Compound	Case	Method	Remark	Length of the shortest tungsten–tungsten bond [Å]	Largest bonded W–W distance [Å]	W–Br(ads) bond length [Å]
W(110) (clean surface)	surface W atom (bonded to 10 W, and to Br of the adsorbate; level with the adsorbate-free surface's top heavy atom; one of 6 alike) beside reacted Br2 (split into 2 × Br (on W)), coverage 0.88 per nm²	r²SCAN+rVV10	other products may be lower	2.69	3.17	2.64